Calculated properties

With r2SCANh, we obtain for CaMg2CdTeSe3 [Immm] (remark: doubtful: the cell and its end members may not have kept one structure) an alloy formation enthalpy from the I4/mmm parent compounds CaMg2CdSe4 and CaMg2CdTe4 of 38.50 meV/atom.